Calculated properties

| Compound | Symmetry | Functional | Mean atomic volume [A^3/atom] |
|---|---|---|---|
| monoclinic Al2ScYO6 | P21/c | MACE-MPA-0 (machine-learned potential) | 11.8 |
| orthorhombic Pt2Mn5Re | Amm2 | MACE-MPA-0 (machine-learned potential) | 13.6 |